Calculated properties

Formula, Method, Remark, Energy of substitutional B relative to the lowest-energy B configuration there [eV], "Relative energy of interstitial B, referenced to the most stable B state there [eV]"
B diffusion along the (21-31) twin boundary in hcp Ru, RPBE, the same calculation in r2SCAN missed its lab check, 1.27, 0.00
B diffusion in bulk Mo, r2SCAN, this method missed its lab check, 0.35, 0.00